Within RPBE ΔSCF on r2SCAN+rVV10 geometries, a surface Pd atom (bonded to 9 Pd, and to C and Al of the adsorbate; 0.2 Å above the adsorbate-free surface's top heavy atom) beside the adsorbed product of the step AlMe3 → AlMe2* + Me* on clean Pd(111) (at a coverage of 0.95/nm²) (remark: its lab check passed, but had no case like this; the product may have lower forms) is found to have a Pd 3d5/2 BE (vs. E_F, one-point calibration to experiment) of 335.91 eV and a ΔE_B(Pd 3d5/2) relative to the substrate line of 0.82 eV.